Calculations on O migration by the interstitial mechanism in RuAl [Pm-3m] (under 1 bar each of H2O and H2, as if the solution stayed dilute and no compound formed) with r2SCAN+rVV10 + harmonic transition-state theory on rescaled r2SCAN geometries and vibrations (remark: not checked against measurements) yield a log10 of the permeability in atoms/(m s) (100 °C) of -19.9, a log10 of the permeability in atoms/(m s) (400 °C) of -1.8 and a log10 of the permeability in atoms/(m s) (800 °C) of 6.7.
Calculations on Sᵢ diffusion in Rh [Fm3̄m] (S₂ atmosphere at 1 bar, treated as a dilute solid solution with no compound precipitation) with r2SCAN+rVV10 + harmonic transition-state theory on rescaled r2SCAN geometries and vibrations (remark: not checked against measurements; the small cell strains the saddle, raising its energy) yield a log10 of the permeability in atoms/(m s) (100 °C) of -25.3, a log10 of the permeability in atoms/(m s) (400 °C) of -6.3 and a log10 of the permeability in atoms/(m s) (800 °C) of 2.5.
Calculations on Nᵢ diffusion in TiSi₂ (titanium silicide) [Fddd] (along the fastest axis [010], indexed with a shortest and c longest, N₂ gas at 1 bar, dilute limit assumed, formation of compound phases excluded) with RPBE + harmonic transition-state theory on rescaled r2SCAN geometries and vibrations (remark: not checked against measurements) yield a log10 of the permeability in atoms/(m s) (100 °C) of -7.5, a log10 of the permeability in atoms/(m s) (400 °C) of 3.8 and a log10 of the permeability in atoms/(m s) (800 °C) of 9.1.
Calculations on Pᵢ diffusion in NiSi (nickel silicide) [Pnma] (in its stable configuration P displaces Ni and occupies its site, along [010], where diffusion is fastest, P2 pressure of 1 bar, dilute limit assumed, compound formation neglected) with r2SCAN + harmonic transition-state theory (remark: not checked against measurements; one saddle of the network is mostly a move of host atoms, with an assumed prefactor; reaching this path from the most stable site may cost more) yield a log10 of the permeability in atoms/(m s) (100 °C) of -29.7, a log10 of the permeability in atoms/(m s) (400 °C) of -8.9 and a log10 of the permeability in atoms/(m s) (800 °C) of 0.9.
With r2SCAN+rVV10 + harmonic transition-state theory on rescaled r2SCAN geometries and vibrations, we obtain for Brᵢ diffusion in Ir [Fm3̄m] (Br₂ atmosphere at 1 bar, treated as a dilute solid solution with no compound precipitation) (remark: not checked against measurements; the small cell strains the interstitial, raising its energy; the small cell strains the saddle, raising its energy) a log10 of the permeability in atoms/(m s) (100 °C) of -150.2, a log10 of the permeability in atoms/(m s) (400 °C) of -75.4 and a log10 of the permeability in atoms/(m s) (800 °C) of -40.7.
Calculations on Hᵢ diffusion in ZrN (zirconium nitride) [Fm3̄m] (over-barrier hopping only, P_H₂ = 1 bar, extrapolated from the dilute limit, compound precipitation ignored) with r2SCAN + harmonic transition-state theory (remark: not checked against measurements) yield a log10 of the permeability in atoms/(m s) (100 °C) of -18.2, a log10 of the permeability in atoms/(m s) (400 °C) of -1.3 and a log10 of the permeability in atoms/(m s) (800 °C) of 6.5.
With r2SCAN+rVV10 + harmonic transition-state theory on rescaled r2SCAN geometries and vibrations, we obtain for P migration by the interstitial mechanism in IrAl [Pm-3m] (under 1 bar each of PH3 and H2, as if the solution stayed dilute and no compound formed) (remark: not checked against measurements; the real crystal is probably full of vacancies, unlike this ideal one; the small cell strains the interstitial, raising its energy; the small cell strains the saddle, raising its energy) a log10 of the permeability in atoms/(m s) (100 °C) of -77.6, a log10 of the permeability in atoms/(m s) (400 °C) of -32.7 and a log10 of the permeability in atoms/(m s) (800 °C) of -11.7.
Calculations on Arᵢ diffusion in Mo [Im3̄m] (at 1 bar Ar, assuming a dilute solution and no compound formation) with r2SCAN+rVV10 + harmonic transition-state theory on rescaled r2SCAN geometries and vibrations (remark: not checked against measurements) yield a log10 of the permeability in atoms/(m s) (100 °C) of -160.8, a log10 of the permeability in atoms/(m s) (400 °C) of -82.4 and a log10 of the permeability in atoms/(m s) (800 °C) of -46.1.
With RPBE + harmonic transition-state theory on rescaled r2SCAN geometries and vibrations, we obtain for B migration by the interstitial mechanism in Al [Fm-3m] (under 1 bar each of B2H6 and H2, as if the solution stayed dilute and no compound formed) (remark: the same calculation in r2SCAN missed its lab check on diffusivities; beyond the dilute limit, so only a formal value) a log10 of the permeability in atoms/(m s) (800 °C) of 18.0.
Calculations on Clᵢ diffusion in TaN (tantalum nitride) [P6̄2m] (at rest Cl takes a site of N and pushes that atom out, in the fastest direction, nearly isotropic, under 1 bar of Cl2, as if the solution stayed dilute and no compound formed) with r2SCAN+rVV10 + harmonic transition-state theory on rescaled r2SCAN geometries and vibrations (remark: not checked against measurements; the small cell strains the interstitial, raising its energy; the small cell strains the saddle, raising its energy; one saddle of the network is mostly a move of host atoms, with an assumed prefactor; a lower path may have been missed) yield a log10 of the permeability in atoms/(m s) (100 °C) of -127.8, a log10 of the permeability in atoms/(m s) (400 °C) of -62.9 and a log10 of the permeability in atoms/(m s) (800 °C) of -32.7.